| formula | symmetry | measured | theory | result |
|---|---|---|---|---|
| LiAg2IBr6 | No. 1 | - | r²SCAN+rVV10 shifted to the HSE06 gap | refractive index at long wavelengths 2.79; electronic permittivity 7.79; refractive index at 589 nm 2.69; birefringence at long wavelengths 1.477; birefringence at 589 nm 1.798; onset of direct absorption at 1 per μm 1.43 eV |
| C12H18N2O2 | C2/c | - | r²SCAN+rVV10 shifted to the HSE06 gap | refractive index at long wavelengths 1.71; electronic permittivity 2.93; refractive index at 589 nm 1.74; birefringence at long wavelengths 0.221; birefringence at 589 nm 0.250; Abbe number 28 |
| Ca2MgReN4 | No. 31 | - | r²SCAN shifted to the HSE06 gap | refractive index at long wavelengths 2.88; electronic permittivity 8.30; refractive index at 589 nm 2.17; birefringence at long wavelengths 0.279; birefringence at 589 nm 0.278; onset of direct absorption at 1 per μm 0.98 eV |
| C12H8Br2N2O2 | No. 14 | - | r²SCAN+rVV10 shifted to the HSE06 gap | refractive index at long wavelengths 1.90; electronic permittivity 3.62; refractive index at 589 nm 2.00; birefringence at long wavelengths 0.397; birefringence at 589 nm 0.456; Abbe number 8.8 |
| Ba6RhP2Cl3 | C2/m | - | r²SCAN+rVV10 shifted to the HSE06 gap | refractive index at long wavelengths 2.58; electronic permittivity 6.66; refractive index at 589 nm 3.60; birefringence at long wavelengths 0.105; birefringence at 589 nm 0.586; onset of direct absorption at 1 per μm 2.05 eV |
| Rb4U3SnS12 | No. 229 | - | r²SCAN shifted to the HSE06 gap+SOC | refractive index at long wavelengths 3.70; electronic permittivity 13.7; refractive index at 589 nm 2.70; onset of direct absorption at 1 per μm 0.81 eV; calculated onset above band gap 0.08 eV; onset of direct absorption at 10 per μm 0.96 eV |
| KAcS2 | No. 166 | - | r²SCAN+rVV10 shifted to the HSE06 gap | refractive index at long wavelengths 2.07; electronic permittivity 4.28; refractive index at 589 nm 2.15; birefringence at long wavelengths 0.094; birefringence at 589 nm 0.112; Abbe number 18 |
| BiCr3(BO3)4 | No. 155 | - | r²SCAN+U shifted to the HSE06 gap | refractive index at long wavelengths 2.00; electronic permittivity 4.00; refractive index at 589 nm 2.04; birefringence at long wavelengths 0.082; birefringence at 589 nm 0.088; Abbe number 32 |
| SrCa2VCl8 | P2/m | - | r²SCAN+U+rVV10 shifted to the HSE06 gap | refractive index at long wavelengths 1.70; electronic permittivity 2.88; refractive index at 589 nm 1.72; birefringence at long wavelengths 0.023; birefringence at 589 nm 0.024; Abbe number 46 |
| NaTl2Ni2F7 | I4/mmm | - | r²SCAN+U shifted to the HSE06 gap | refractive index at long wavelengths 1.75; electronic permittivity 3.08; refractive index at 589 nm 1.79; birefringence at long wavelengths 0.019; birefringence at 589 nm 0.022; Abbe number 29 |
| Ca2PtO4 | No. 61 | - | r²SCAN shifted to the HSE06 gap | refractive index at long wavelengths 2.33; electronic permittivity 5.42; refractive index at 589 nm 2.49; birefringence at long wavelengths 0.222; birefringence at 589 nm 0.354; onset of direct absorption at 1 per μm 2.61 eV |
| KMoCl6 | No. 15 | - | r²SCAN+U+rVV10 shifted to the HSE06 gap | refractive index at long wavelengths 2.17; electronic permittivity 4.70; refractive index at 589 nm 2.56; birefringence at long wavelengths 0.214; birefringence at 589 nm 0.334; onset of direct absorption at 1 per μm 1.55 eV |
| anhydrite (CaSO4) | - | refractive index 1.57 (anhydrous), electronic permittivity 2.5 (anhydrite, polycrystal, at optical frequencies), size of the birefringence 0.044 (anhydrite, at 589 nm, gamma minus alpha) | r²SCAN shifted to the HSE06 gap | refractive index at long wavelengths 1.62; electronic permittivity 2.63; refractive index at 589 nm 1.63; birefringence at long wavelengths 0.040; birefringence at 589 nm 0.042; Abbe number 81 |
| InB4O7 | No. 31 | - | r²SCAN shifted to the HSE06 gap | refractive index at long wavelengths 2.00; electronic permittivity 3.98; refractive index at 589 nm 0.94; birefringence at long wavelengths 0.095; birefringence at 589 nm 0.841; onset of direct absorption at 1 per μm 1.75 eV |
| CsCrO3Cl | No. 62 | - | r²SCAN shifted to the HSE06 gap | refractive index at long wavelengths 1.83; electronic permittivity 3.34; refractive index at 589 nm 1.88; birefringence at long wavelengths 0.085; birefringence at 589 nm 0.093; Abbe number 23 |
| Na4Ba3P4 | Immm | - | r²SCAN+rVV10 shifted to the HSE06 gap | refractive index at long wavelengths 2.70; electronic permittivity 7.31; refractive index at 589 nm 3.12; birefringence at long wavelengths 0.118; birefringence at 589 nm 0.089; onset of direct absorption at 1 per μm 1.61 eV |